Calculated properties

At the AMSET (on r2SCAN's bands) level, orthorhombic BiSbSe₃ shows a mobility of electrons in the photodiode of 28.2 cm²/(V s) and a mobility of holes in the photodiode of 6.5 cm²/(V s).